Computed values

NaICl6 [R-3, no. 148] was studied in r2SCAN-L, where its formation energy equals -0.65 eV per atom.
Within SevenNet-l3i5 (machine-learned potential), Co2Ga3 [P-3m1, no. 164] is found to have a formation energy of -0.33 eV per atom.
Co5IrNi3 [P31m, no. 157] was studied in r2SCAN+rVV10, where its formation energy equals 0.01 eV per atom.
Within LAK, K2PbSnP2 [P3m1] is found to have a formation energy of -0.41 eV per atom.
LaY2Au2Zn [I4mm] was studied in MACE-MPA-0 (machine-learned potential), where its formation energy equals -0.67 eV per atom.
CsCdZn3As3 [Pmm2, no. 25] was studied in DFT (PBEsol), where its formation energy equals -0.24 eV per atom.
V2MoZn [P4/nmm, no. 129] was studied in r2SCAN meta-GGA, where its formation energy equals -0.04 eV per atom.
BaCuAs [P-6m2, no. 187] was studied in vdW-DF2, where its formation energy equals -0.84 eV per atom.
Hf3TiP4 [P3m1] was studied in r2SCAN+SOC, where its formation energy equals -1.40 eV per atom.
Within r2SCAN meta-GGA, ordered Cd0.2Hg0.8Te [R3m, no. 160] is found to have a formation energy of -0.27 eV per atom.
Within HSE06 hybrid DFT, NaPS2 [R3m] is found to have a formation energy of -0.32 eV per atom.
Within HSE06 hybrid DFT, MgZn5CdS7 [Cm, no. 8] is found to have a formation energy of -1.02 eV per atom.
Within r2SCAN meta-GGA, Ag2GeTe2S [Cmc21, no. 36] is found to have a formation energy of -0.13 eV per atom.
La2YAlO6 [R-3, no. 148] was studied in r2SCAN+rVV10 (remark: doubtful: it includes the strain energy of another functional's geometry), where its formation energy equals -3.75 eV per atom.
Within r2SCAN meta-GGA, B2NP [P3m1, no. 156] is found to have a formation energy of -0.32 eV per atom.
Within optB88-vdW, TaWS2Se2 [P3m1, no. 156] is found to have a formation energy of -0.91 eV per atom.
TiMo2Mn [F-43m, no. 216] was studied in RPA@PBEsol (remark: doubtful: it includes the strain energy of another functional's geometry), where its formation energy equals -0.13 eV per atom.
RbAgSe [P4/nmm, no. 129] was studied in DFT-LDA, where its formation energy equals -0.64 eV per atom.
Cs2AgTlF6 [Fm-3m] was studied in r2SCAN meta-GGA, where its formation energy equals -2.32 eV per atom.
Within DFT-LDA, BaMgCu2 [R-3m, no. 166] is found to have a formation energy of -0.03 eV per atom.
Within SCAN+rVV10, Na2TiTeO6 [R3] is found to have a formation energy of -2.24 eV per atom.
ordered ScSi0.5Ge0.5Te3 [R3, no. 146] was studied in optPBE-vdW, where its formation energy equals -0.68 eV per atom.
LiZn2AlO4 [I-42m, no. 121] was studied in r2SCAN+D4, where its formation energy equals -2.35 eV per atom.
Within PET-OMAD-S (machine-learned potential), Si2CGe [R3m, no. 160] is found to have a formation energy of 0.27 eV per atom.
Within HSE06 hybrid DFT, In2Al5P3As4 [R3m] is found to have a formation energy of -0.55 eV per atom.
Pb3GeSn2S2Se4 [Amm2] was studied in rev-vdW-DF2, where its formation energy equals -0.51 eV per atom.
MgCa2F6 [P-31m, no. 162] was studied in DFT (PBEsol), where its formation energy equals -3.69 eV per atom.
Within HSE06 hybrid DFT, PtPd2Zn [Pmmm, no. 47] is found to have a formation energy of -0.42 eV per atom.
ordered In0.625Al0.375Sb [R3m, no. 160] was studied in PET-MAD-S 1.6 (machine-learned potential), where its formation energy equals -0.23 eV per atom.
Within RPA@PBEsol, ScMn2Si2 [I4/mmm, no. 139] (remark: doubtful: it includes the strain energy of another functional's geometry) is found to have a formation energy of -0.55 eV per atom.
Sc2MoZn [P4/mmm, no. 123] was studied in r2SCAN meta-GGA, where its formation energy equals -0.04 eV per atom.
ordered Ba0.5Ca0.5CuZn [P-3m1, no. 164] was studied in DFT (PBEsol), where its formation energy equals -0.12 eV per atom.